DFT results

Mg3NiF8 (No. 10); PBE; largest spin moment on one atom 1.762 μB
TiBrCl (No. 129); HSE06; largest spin moment on one atom 1.686 μB
NdYTa2O8 (No. 3); PBEsol; largest spin moment on one atom 2.805 μB; energy of mixing from NdTaO4 and YTaO4 in the P2/c structure 4.187 meV/atom
(110)-oriented zircon-type GdVO4 surface, 10.3 Å thick film; LAK; largest spin moment on one atom 6.703 μB
MgSiO3 (No. 12), nitrogen substituting for oxygen (site 3 of 3), on 1 of 18 sublattice sites; PBEsol (remark: doubtful); largest spin moment on one atom 0.532 μB
LiMnNbO4 (P4322); PBE; largest spin moment on one atom 4.401 μB
K9Te3H2F (No. 164), antimony substituting for tellurium (site 2 of 2), on 1 of 6 sublattice sites; PBEsol (remark: doubtful); largest spin moment on one atom 0.534 μB
α-LiH2N (I-4), C substituting for N, 12.5% C; PBEsol (remark: doubtful: two programs disagree under PBEsol); largest spin moment on one atom 0.394 μB
Ba2TiMnO6 (No. 225); r2SCAN (remark: not the ground state); largest spin moment on one atom 2.732 μB
VW2NbS8 (No. 25), arsenic substituting for sulfur (next to 2 Nb and 1 W), doped with 12.5% arsenic; optB88-vdW (remark: doubtful); largest spin moment on one atom 0.000 μB
NiNbO4 (P2/c), (001) surface, 9.9 Å film; HSE06; largest spin moment on one atom 0.919 μB
MgNiO2 (No. 166); LDA; largest spin moment on one atom 1.506 μB
Cr2TiS4 (No. 12); HSE06; largest spin moment on one atom 2.771 μB
InCr3O4Cl4 (No. 25), nanosheet, 1L; rVV10; largest spin moment on one atom 2.420 μB
Si6CN7 (No. 147), distant dopant pair; r2SCAN+D3(BJ); largest spin moment on one atom 0.392 μB
β-CsCl, neutral missing chlorine atom, supercell of 32 atoms; r2SCAN; largest spin moment on one atom 0.014 μB